Simulation summary

1. amorphous HfO2 with 0.8 HCl nm⁻² adsorbed on the clean surface, 1.20 nm² surface cell: r2SCAN+rVV10 (remark: one patch of a glass that a learned potential made) mean Bader charge before the modification (surface Hf bonded to 1 Cl of the added atoms) 2.67 e, mean Bader charge after the modification (surface Hf bonded to 1 Cl of the added atoms) 2.68 e, mean length of the intact back bonds to O before the modification (surface Hf bonded to 1 Cl of the added atoms) 2.064 Å, mean length of the intact back bonds to O after the modification (surface Hf bonded to 1 Cl of the added atoms) 2.136 Å
2. initially clean AlN(10-10) with 9.7 adsorbed HBr molecules per nm², 0.93 nm² surface cell: r2SCAN+rVV10 (remark: a rebuilt layer, which a real surface needn't reach) mean Bader charge before the modification (lifted surface Al bonded to 4 Br of the added atoms) 2.43 e, mean Bader charge after the modification (lifted surface Al bonded to 4 Br of the added atoms) 2.37 e
3. amorphous InGaZnO4 with 7.7 HCl nm⁻² adsorbed on the clean surface, 1.16 nm² surface cell: r2SCAN+rVV10 (remark: a rebuilt layer, which a real surface needn't reach; one patch of a glass that a learned potential made) mean Bader charge before the modification (surface Ga bonded to 1 Cl of the added atoms) 1.91 e, mean Bader charge after the modification (surface Ga bonded to 1 Cl of the added atoms) 1.97 e, mean length of the intact back bonds to O before the modification (surface Ga bonded to 1 Cl of the added atoms) 1.858 Å, mean length of the intact back bonds to O after the modification (surface Ga bonded to 1 Cl of the added atoms) 1.885 Å
4. fluorinated monoclinic ZrO2(001), with 7.5 bridging F per nm², after adsorbing 0.9 HF per nm², 1.07 nm² cell: r2SCAN+rVV10 mean Bader charge before the modification (surface Zr bonded to 1 F of the added atoms) 2.69 e, mean Bader charge after the modification (surface Zr bonded to 1 F of the added atoms) 2.77 e, mean length of the intact back bonds to F, O before the modification (surface Zr bonded to 1 F of the added atoms) 2.087 Å, mean length of the intact back bonds to F, O after the modification (surface Zr bonded to 1 F of the added atoms) 2.166 Å
5. initially bare RuAl(110), after adsorbing 16.0 O per nm², 1.00 nm² cell: r2SCAN+rVV10 (remark: a rebuilt layer, which a real surface needn't reach; r2SCAN+rVV10's magnetism here may be an artefact) mean Bader charge before the modification (surface Ru bonded to 2 O of the added atoms) -1.83 e, mean Bader charge after the modification (surface Ru bonded to 2 O of the added atoms) -0.27 e, mean length of the intact back bonds to Al before the modification (surface Ru bonded to 2 O of the added atoms) 2.578 Å, mean length of the intact back bonds to Al after the modification (surface Ru bonded to 2 O of the added atoms) 2.798 Å
6. initially bare Si(111), with adatoms and rest atoms (2×2), after adsorbing 3.9 H per nm², 1.53 nm² cell: r2SCAN+rVV10 mean Bader charge before the modification (surface Si bonded to 1 H of the added atoms) 0.24 e, mean Bader charge after the modification (surface Si bonded to 1 H of the added atoms) 0.74 e, mean length of the intact back bonds to Si before the modification (surface Si bonded to 1 H of the added atoms) 2.410 Å, mean length of the intact back bonds to Si after the modification (surface Si bonded to 1 H of the added atoms) 2.435 Å
7. (0001)-oriented α-Al2O3 with 7.3 HCl/nm² adsorbed on a previously adsorbate-free surface, 1.37 nm² surface cell: r2SCAN+rVV10 (remark: a rebuilt layer, which a real surface needn't reach) mean Bader charge before the modification (surface O bonded to 1 H of the added atoms) -1.71 e, mean Bader charge after the modification (surface O bonded to 1 H of the added atoms) -1.52 e, mean length of the intact back bonds to Al before the modification (surface O bonded to 1 H of the added atoms) 1.804 Å, mean length of the intact back bonds to Al after the modification (surface O bonded to 1 H of the added atoms) 1.939 Å
8. clean Al(110) surface after uptake of 13.3 H atoms/nm², 0.90 nm² surface cell: r2SCAN+rVV10 (remark: a rebuilt layer, which a real surface needn't reach) mean Bader charge before the modification (surface Al bonded to 1 H of the added atoms) 0.00 e, mean Bader charge after the modification (surface Al bonded to 1 H of the added atoms) 0.46 e, mean length of the intact back bonds to Al before the modification (surface Al bonded to 1 H of the added atoms) 2.807 Å, mean length of the intact back bonds to Al after the modification (surface Al bonded to 1 H of the added atoms) 2.819 Å
9. (0001)-oriented α-quartz SiO2 taken from a bare surface of siloxane bridges to a loading of 3.5 adsorbed HF per nm², 1.44 nm² surface cell: r2SCAN+rVV10 (remark: a rebuilt layer, which a real surface needn't reach) mean Bader charge before the modification (surface O bonded to 1 H of the added atoms) -1.67 e, mean Bader charge after the modification (surface O bonded to 1 H of the added atoms) -1.46 e, mean length of the intact back bonds to Si before the modification (surface O bonded to 1 H of the added atoms) 1.609 Å, mean length of the intact back bonds to Si after the modification (surface O bonded to 1 H of the added atoms) 1.604 Å
10. initially clean MgO(100) with 17.0 adsorbed HF molecules per nm², 1.41 nm² surface cell: r2SCAN+rVV10 (remark: a rebuilt layer, which a real surface needn't reach) mean Bader charge before the modification (lifted surface O bonded to 1 H of the added atoms) -1.74 e, mean Bader charge after the modification (lifted surface O bonded to 1 H of the added atoms) -1.45 e, mean length of the intact back bonds to Mg before the modification (lifted surface O bonded to 1 H of the added atoms) 2.098 Å, mean length of the intact back bonds to Mg after the modification (lifted surface O bonded to 1 H of the added atoms) 2.058 Å
11. initially clean InP(110) with 2.0 adsorbed HCl molecules per nm², 1.47 nm² surface cell: r2SCAN+rVV10 mean Bader charge before the modification (surface In bonded to 1 Cl of the added atoms) 0.87 e, mean Bader charge after the modification (surface In bonded to 1 Cl of the added atoms) 1.15 e, mean length of the intact back bonds to P before the modification (surface In bonded to 1 Cl of the added atoms) 2.512 Å, mean length of the intact back bonds to P after the modification (surface In bonded to 1 Cl of the added atoms) 2.556 Å
12. initially bare Si0.5Ge0.5(100), with buckled dimers (p(2×2)), after adsorbing 1.6 HCl per nm², 1.23 nm² surface cell: r2SCAN+rVV10 (remark: one random arrangement of the alloy) mean Bader charge before the modification (surface Ge bonded to 1 H of the added atoms) -0.03 e, mean Bader charge after the modification (surface Ge bonded to 1 H of the added atoms) 0.11 e, mean length of the intact back bonds to Si before the modification (surface Ge bonded to 1 H of the added atoms) 2.468 Å, mean length of the intact back bonds to Si after the modification (surface Ge bonded to 1 H of the added atoms) 2.419 Å
13. a-TiO2(101) (a = anatase), initially bare, with 3.4 O per nm² each replaced by 2 Cl, 1.16 nm² surface cell: r2SCAN+rVV10 mean Bader charge before the modification (surface Ti bonded to 1 Cl of the added atoms) 2.32 e, mean Bader charge after the modification (surface Ti bonded to 1 Cl of the added atoms) 2.30 e, mean length of the intact back bonds to O before the modification (surface Ti bonded to 1 Cl of the added atoms) 1.963 Å, mean length of the intact back bonds to O after the modification (surface Ti bonded to 1 Cl of the added atoms) 1.938 Å
14. O-covered diamond(100) at 23.7 O atoms/nm², starting from the clean (2×1) symmetric-dimer surface, 1.01 nm² surface cell: r2SCAN+rVV10 (remark: a rebuilt layer, which a real surface needn't reach; r2SCAN+rVV10's magnetism here may be an artefact) mean Bader charge before the modification (lifted surface C bonded to 3 O of the added atoms) -0.04 e, mean Bader charge after the modification (lifted surface C bonded to 3 O of the added atoms) 2.29 e
15. Cl-exchanged β-Si3N4(0001) (initially 6.0 OH and 6.0 NH per nm², 6.0 OH per nm² replaced by Cl), 1.50 nm² surface cell: r2SCAN+rVV10 (remark: the starting surface has a lower form) mean Bader charge before the modification (surface Si bonded to 1 Cl of the added atoms) 3.25 e, mean Bader charge after the modification (surface Si bonded to 1 Cl of the added atoms) 3.18 e, mean length of the intact back bonds to N before the modification (surface Si bonded to 1 Cl of the added atoms) 1.724 Å, mean length of the intact back bonds to N after the modification (surface Si bonded to 1 Cl of the added atoms) 1.708 Å
16. initially bare Ru(0001), after adsorbing 5.3 S per nm², 0.76 nm² cell: r2SCAN+rVV10 mean Bader charge before the modification (surface Ru bonded to 1 S of the added atoms) -0.06 e, mean Bader charge after the modification (surface Ru bonded to 1 S of the added atoms) 0.13 e, mean length of the intact back bonds to Ru before the modification (surface Ru bonded to 1 S of the added atoms) 2.656 Å, mean length of the intact back bonds to Ru after the modification (surface Ru bonded to 1 S of the added atoms) 2.667 Å
17. clean Cu(100) surface after uptake of 23.7 H atoms/nm², 1.01 nm² surface cell: r2SCAN+rVV10 (remark: a rebuilt layer, which a real surface needn't reach) mean Bader charge before the modification (surface Cu bonded to 3 H of the added atoms) -0.01 e, mean Bader charge after the modification (surface Cu bonded to 3 H of the added atoms) 0.27 e, mean length of the intact back bonds to Cu before the modification (surface Cu bonded to 3 H of the added atoms) 2.504 Å, mean length of the intact back bonds to Cu after the modification (surface Cu bonded to 3 H of the added atoms) 2.565 Å
18. initially bare Ir(100), after adsorbing 3.4 H per nm², 1.18 nm² cell: r2SCAN+rVV10 mean Bader charge before the modification (surface Ir bonded to 2 H of the added atoms) -0.06 e, mean Bader charge after the modification (surface Ir bonded to 2 H of the added atoms) 0.08 e, mean length of the intact back bonds to Ir before the modification (surface Ir bonded to 2 H of the added atoms) 2.673 Å, mean length of the intact back bonds to Ir after the modification (surface Ir bonded to 2 H of the added atoms) 2.696 Å
19. (111) surface of cubic bixbyite In2O3, initially clean, following adsorption of 5.1 HCl nm⁻², 1.78 nm² surface cell: r2SCAN+rVV10 (remark: a rebuilt layer, which a real surface needn't reach) mean Bader charge before the modification (surface In bonded to 1 Cl of the added atoms) 1.90 e, mean Bader charge after the modification (surface In bonded to 1 Cl of the added atoms) 1.93 e, mean length of the intact back bonds to O before the modification (surface In bonded to 1 Cl of the added atoms) 2.168 Å, mean length of the intact back bonds to O after the modification (surface In bonded to 1 Cl of the added atoms) 2.190 Å
20. reconstructed clean β-Ga2O3(010) surface after adsorption of 5.1 HF molecules per nm², 1.37 nm² surface cell: r2SCAN+rVV10 (remark: a rebuilt layer, which a real surface needn't reach) mean Bader charge before the modification (surface Ga bonded to 1 F of the added atoms) 1.92 e, mean Bader charge after the modification (surface Ga bonded to 1 F of the added atoms) 2.02 e, mean length of the intact back bonds to O before the modification (surface Ga bonded to 1 F of the added atoms) 1.968 Å, mean length of the intact back bonds to O after the modification (surface Ga bonded to 1 F of the added atoms) 1.907 Å